DFT (PBEsol) predicts that Mg2PbSnS4 (magnesium lead tin sulfide) (space group P2/m, #10) has a lowest zone-centre optic mode frequency (negative when imaginary) of 50.47 cm⁻¹.
HSE06 hybrid DFT gives ScRuCo2C (space group P4/mmm) (-1% biaxial strain in the (001) plane) (remark: doubtful) a lowest zone-centre optic mode frequency (negative when imaginary) of 156.5 cm⁻¹.
DFT-LDA predicts that Ca2CdO3 (calcium cadmium oxide) (space group P-3m1, #164) has a lowest zone-centre optic mode frequency (negative when imaginary) of 114.3 cm⁻¹, a mean electronic dielectric constant ε∞ of 4.390, a directionally averaged long-wavelength refractive index of 2.095 and a birefringence (ne − no) of -0.036.
r2SCAN meta-GGA predicts that Nb2MoO8 (niobium molybdenum oxide) (space group P1, #1) (biaxially strained by +0.8% in the (001) plane) has a lowest zone-centre optic mode frequency (negative when imaginary) of 62.19 cm⁻¹, a mean electronic dielectric constant ε∞ of 4.768 and a directionally averaged long-wavelength refractive index of 2.183.
DFT (PBEsol) predicts that Ti4O (titanium oxide) (space group Pm-3m, #221) (with the lattice vectors of Zr4O) has a lowest zone-centre optic mode frequency (negative when imaginary) of 66.44 cm⁻¹.
DFT (PBEsol) predicts that intermetallic MoNi5 (space group Cmmm, #65) has a lowest zone-centre optic mode frequency (negative when imaginary) of 172.2 cm⁻¹.
BEEF-vdW gives AgInS2 (silver indium sulfide) (space group P-4m2, #115) a lowest zone-centre optic mode frequency (negative when imaginary) of 33.70 cm⁻¹.
DFT (PBEsol) predicts that PdAl4Si (palladium aluminum silicide) (space group P4/mmm, #123) has a lowest zone-centre optic mode frequency (negative when imaginary) of 136.5 cm⁻¹.
PET-OMat-S+D3(BJ) (machine-learned potential) gives HfSn4S6Se4 (space group P3m1, #156) a lowest zone-centre optic mode frequency (negative when imaginary) of 14.50 cm⁻¹.
PET-OMAD-S (machine-learned potential) predicts that CaMgBi (space group I4/mmm) has a lowest zone-centre optic mode frequency (negative when imaginary) of 53.39 cm⁻¹.
DFT (PBEsol) gives intermetallic IrCu2Al (space group P2/m, #10) a lowest zone-centre optic mode frequency (negative when imaginary) of 45.22 cm⁻¹.
DFT (PBEsol) predicts that Si2CGe (space group Fmm2, #42) (-2.4% [001] uniaxial strain) has a lowest zone-centre optic mode frequency (negative when imaginary) of 143.6 cm⁻¹.
r2SCAN meta-GGA predicts that In6NP2As3 (space group P3m1, #156) (biaxially strained by +1% in the (0001) plane) has a lowest zone-centre optic mode frequency (negative when imaginary) of 29.57 cm⁻¹.
DFT (PBEsol) predicts that FeRh4Ge3 (iron rhodium germanide) (space group P4/mmm, #123) (with the lattice vectors of FeCo4Ge3) has a lowest zone-centre optic mode frequency (negative when imaginary) of 89.11 cm⁻¹.
PET-OMat-S (machine-learned potential) gives Y2IrSi (yttrium iridium silicide) (space group Amm2, #38) (+2% [001] uniaxial strain) a lowest zone-centre optic mode frequency (negative when imaginary) of 96.65 cm⁻¹.
DFT-LDA predicts that Li5NBr2 (space group Immm) has a lowest zone-centre optic mode frequency (negative when imaginary) of 84.89 cm⁻¹.